DFT results

When TaNb5C6 (C2/m) is calculated with DFT-r2SCAN, the crystallographic density D_x is 8.84 g/cm3, the energy relative to competing phases is 10 meV atom⁻¹, the E_coh per atom is 7.80 eV per atom and the electronic DOS g(E_F) is 0.33 per eV per atom.